Computed values

Within r²SCAN, the Rh-Pt compound RhPt<sub>5</sub> (C2/m) is found to have a shear modulus of 84.1 GPa and a Young's modulus of 227 GPa. BaBe(PO4)F (Cc) was studied in an optimally tuned hybrid with spin-orbit coupling, where its calculated band gap equals 10.14 eV.